First-principles data

## Li2InPO2N2 (Pmn2_1)
a calculation of effective masses (r²SCAN on HSE06's structure, without spin-orbit coupling) results
density-of-states mass of the electrons: 0.43 mₑ
density-of-states mass of the holes: 2.96 mₑ
mean hole mass: 1.68 mₑ
electrons' least distance to the next band, among the states near their edge: 1.50 eV
electron mass in the lightest direction: 0.26 mₑ
electron mass in the heaviest direction: 0.63 mₑ

## KSbO(OH)4 (P-1)
DFT (r2SCAN) results
density-of-states mass of the electrons: 0.48 mₑ
density-of-states mass of the holes: 9.71 mₑ
electrons' least distance to the next band, among the states near their edge: 2.18 eV
electron mass in the lightest direction: 0.45 mₑ
electron mass in the heaviest direction: 0.54 mₑ
distance from the electrons' edge to the other spin's: 0.00 eV

## theta-aluminum(III) oxide
DFT (r2SCAN) results
density-of-states mass of the electrons: 0.40 mₑ
density-of-states mass of the holes: 4.16 mₑ
electrons' least distance to the next band, among the states near their edge: 2.56 eV
electron mass in the lightest direction: 0.39 mₑ
electron mass in the heaviest direction: 0.41 mₑ
distance from the electrons' edge to the other spin's: 0.00 eV

## strontium dibromide (SrBr2) (Pbca)
DFT (r2SCAN) results
density-of-states mass of the electrons: 0.33 mₑ
density-of-states mass of the holes: 10.60 mₑ
electrons' least distance to the next band, among the states near their edge: 0.50 eV
electron mass in the lightest direction: 0.32 mₑ
electron mass in the heaviest direction: 0.35 mₑ
distance from the electrons' edge to the other spin's: 0.00 eV

## olivine-type Ca2GeS4
r²SCAN+rVV10 results
density-of-states mass of the electrons: 2.21 mₑ
density-of-states mass of the holes: 4.74 mₑ
electrons' least distance to the next band, among the states near their edge: 0.00 eV
electron mass in the lightest direction: 0.69 mₑ
electron mass in the heaviest direction: 5.42 mₑ
distance from the electrons' edge to the other spin's: 0.00 eV

## AgInAlOF5 (Imma)
r²SCAN+rVV10 results
density-of-states mass of the electrons: 0.54 mₑ
density-of-states mass of the holes: 3.82 mₑ
electrons' least distance to the next band, among the states near their edge: 3.21 eV
electron mass in the lightest direction: 0.52 mₑ
electron mass in the heaviest direction: 0.58 mₑ
distance from the electrons' edge to the other spin's: 0.00 eV

## ordered Mg0.25Zn0.75O (Pmn2_1)
DFT (r2SCAN) results
density-of-states mass of the electrons: 0.26 mₑ
density-of-states mass of the holes: 3.65 mₑ
electrons' least distance to the next band, among the states near their edge: 4.16 eV
electron mass in the lightest direction: 0.27 mₑ
electron mass in the heaviest direction: 0.27 mₑ
distance from the electrons' edge to the other spin's: 0.00 eV

## NH4AlGeO4 (Pna2_1)
DFT (r2SCAN) results
density-of-states mass of the electrons: 0.46 mₑ
density-of-states mass of the holes: 5.23 mₑ
electrons' least distance to the next band, among the states near their edge: 1.37 eV
electron mass in the lightest direction: 0.46 mₑ
electron mass in the heaviest direction: 0.48 mₑ
distance from the electrons' edge to the other spin's: 0.00 eV

## AlSiO2N (Cc)
DFT (r2SCAN) results
density-of-states mass of the electrons: 0.46 mₑ
density-of-states mass of the holes: 16.59 mₑ
electrons' least distance to the next band, among the states near their edge: 3.06 eV
electron mass in the lightest direction: 0.45 mₑ
electron mass in the heaviest direction: 0.49 mₑ
distance from the electrons' edge to the other spin's: 0.00 eV

## ZnAlAsSe (R3m)
r²SCAN+rVV10, without spin-orbit coupling, at 300 K results
density-of-states mass of the electrons: 0.15 mₑ
density-of-states mass of the holes: 1.30 mₑ

## SnTe3O8 (Ia-3)
r²SCAN, at 300 K results
density-of-states mass of the electrons: 1.10 mₑ
density-of-states mass of the holes: 20.34 mₑ

## Zn5BeSe4Br4 (P-42m)
a calculation of effective masses (r²SCAN on HSE06's structure, without spin-orbit coupling) results
density-of-states mass of the electrons: 0.28 mₑ
density-of-states mass of the holes: 4.69 mₑ
mean hole mass: 1.47 mₑ
electrons' least distance to the next band, among the states near their edge: 0.90 eV
electron mass in the lightest direction: 0.24 mₑ
electron mass in the heaviest direction: 0.38 mₑ

## Sr2AlSbO6 (Fm-3m)
DFT (r2SCAN) results
density-of-states mass of the electrons: 0.33 mₑ
density-of-states mass of the holes: 4.86 mₑ
electrons' least distance to the next band, among the states near their edge: 2.90 eV
electron mass in the lightest direction: 0.34 mₑ
electron mass in the heaviest direction: 0.34 mₑ
distance from the electrons' edge to the other spin's: 0.00 eV

## Na4TeO5 (P-1)
DFT (r2SCAN) results
density-of-states mass of the electrons: 0.47 mₑ
density-of-states mass of the holes: 16.69 mₑ
electrons' least distance to the next band, among the states near their edge: 1.81 eV
electron mass in the lightest direction: 0.44 mₑ
electron mass in the heaviest direction: 0.54 mₑ
distance from the electrons' edge to the other spin's: 0.00 eV

## Sr2OCl2 (Ibam)
DFT (r2SCAN) results
density-of-states mass of the electrons: 0.44 mₑ
density-of-states mass of the holes: 11.55 mₑ
electrons' least distance to the next band, among the states near their edge: 1.22 eV
electron mass in the lightest direction: 0.40 mₑ
electron mass in the heaviest direction: 0.49 mₑ
distance from the electrons' edge to the other spin's: 0.00 eV

## Ca2OCl2 (P2_1/c)
DFT (r2SCAN) results
density-of-states mass of the electrons: 0.45 mₑ
density-of-states mass of the holes: 10.04 mₑ
electrons' least distance to the next band, among the states near their edge: 0.70 eV
electron mass in the lightest direction: 0.42 mₑ
electron mass in the heaviest direction: 0.49 mₑ
distance from the electrons' edge to the other spin's: 0.00 eV

## Li2O (Fm-3m)
DFT (r2SCAN) results
density-of-states mass of the electrons: 1.12 mₑ
density-of-states mass of the holes: 7.17 mₑ
electron mass in the lightest direction: 0.52 mₑ
electron mass in the heaviest direction: 0.52 mₑ
distance from the electrons' edge to the other spin's: 0.00 eV
holes' least distance to the next band, among the states near their edge: 0.00 eV

## CdZnInOF5 (Pna2_1)
r²SCAN+rVV10 results
density-of-states mass of the electrons: 0.38 mₑ
density-of-states mass of the holes: 22.08 mₑ
electrons' least distance to the next band, among the states near their edge: 0.76 eV
electron mass in the lightest direction: 0.38 mₑ
electron mass in the heaviest direction: 0.40 mₑ
distance from the electrons' edge to the other spin's: 0.00 eV

## CdI2-type hafnium(IV) selenide
r²SCAN+rVV10, without spin-orbit coupling, at 300 K results
density-of-states mass of the electrons: 1.77 mₑ
density-of-states mass of the holes: 1.95 mₑ

## LiTi4Ru6SnSb3 (R3m)
r²SCAN+rVV10, without spin-orbit coupling, at 300 K results
density-of-states mass of the electrons: 1.82 mₑ
density-of-states mass of the holes: 1.30 mₑ

## Ca2OBr2 (P21/c)
DFT (r2SCAN) results
density-of-states mass of the electrons: 0.37 mₑ
density-of-states mass of the holes: 8.75 mₑ
electrons' least distance to the next band, among the states near their edge: 0.68 eV
electron mass in the lightest direction: 0.34 mₑ
electron mass in the heaviest direction: 0.41 mₑ
distance from the electrons' edge to the other spin's: 0.00 eV

## silicon diphosphate (SiP2O7) (P6_3/m)
a calculation of effective masses (r²SCAN on HSE06's structure, without spin-orbit coupling) results
density-of-states mass of the electrons: 0.53 mₑ
density-of-states mass of the holes: 6.01 mₑ
mean hole mass: 2.84 mₑ
electrons' least distance to the next band, among the states near their edge: 1.01 eV
electron mass in the lightest direction: 0.45 mₑ
electron mass in the heaviest direction: 0.58 mₑ

## AlGeSi2Te (R-3m)
r²SCAN+rVV10, without spin-orbit coupling, at 300 K results
density-of-states mass of the electrons: 1.79 mₑ
density-of-states mass of the holes: 0.80 mₑ

## AlSi4C4N (R3m)
r²SCAN+rVV10, without spin-orbit coupling, at 300 K results
density-of-states mass of the electrons: 1.21 mₑ
density-of-states mass of the holes: 2.10 mₑ

## YWB4 (Pbam)
r²SCAN+rVV10, without spin-orbit coupling, at 300 K results
density-of-states mass of the electrons: 1.62 mₑ
density-of-states mass of the holes: 1.17 mₑ

## Na2CdGeO4 (Pmn2_1)
a calculation of effective masses (r²SCAN on HSE06's structure, without spin-orbit coupling) results
density-of-states mass of the electrons: 0.36 mₑ
density-of-states mass of the holes: 7.58 mₑ
mean hole mass: 5.42 mₑ
electrons' least distance to the next band, among the states near their edge: 2.70 eV
electron mass in the lightest direction: 0.32 mₑ
electron mass in the heaviest direction: 0.41 mₑ

## lithium metagallate (LiGaO2) (Pmc2_1)
a calculation of effective masses (r²SCAN on HSE06's structure, without spin-orbit coupling) results
density-of-states mass of the electrons: 0.38 mₑ
density-of-states mass of the holes: 4.49 mₑ
mean hole mass: 2.79 mₑ
electrons' least distance to the next band, among the states near their edge: 2.99 eV
electron mass in the lightest direction: 0.34 mₑ
electron mass in the heaviest direction: 0.44 mₑ

## SiAs2O7 (P6_3/m)
a calculation of effective masses (r²SCAN on HSE06's structure, without spin-orbit coupling) results
density-of-states mass of the electrons: 0.55 mₑ
density-of-states mass of the holes: 6.72 mₑ
mean hole mass: 4.20 mₑ
electrons' least distance to the next band, among the states near their edge: 0.83 eV
electron mass in the lightest direction: 0.47 mₑ
electron mass in the heaviest direction: 0.61 mₑ

## ZrSnSe3 (R-3)
r²SCAN+rVV10, without spin-orbit coupling, at 300 K results
density-of-states mass of the electrons: 2.55 mₑ
density-of-states mass of the holes: 0.50 mₑ

## Rb4TeO5 (P-1)
DFT (r2SCAN) results
density-of-states mass of the electrons: 0.44 mₑ
density-of-states mass of the holes: 7.72 mₑ
electrons' least distance to the next band, among the states near their edge: 1.73 eV
electron mass in the lightest direction: 0.41 mₑ
electron mass in the heaviest direction: 0.50 mₑ
distance from the electrons' edge to the other spin's: 0.00 eV

## Ca4HfN4 (P-1)
DFT (r2SCAN) results
density-of-states mass of the electrons: 0.44 mₑ
density-of-states mass of the holes: 3.11 mₑ
electrons' least distance to the next band, among the states near their edge: 0.74 eV
electron mass in the lightest direction: 0.38 mₑ
electron mass in the heaviest direction: 0.58 mₑ
distance from the electrons' edge to the other spin's: 0.00 eV

## NaAgGaAlO4 (P21)
r²SCAN+rVV10 results
density-of-states mass of the electrons: 0.39 mₑ
density-of-states mass of the holes: 5.15 mₑ
electrons' least distance to the next band, among the states near their edge: 3.81 eV
electron mass in the lightest direction: 0.36 mₑ
electron mass in the heaviest direction: 0.42 mₑ
distance from the electrons' edge to the other spin's: 0.00 eV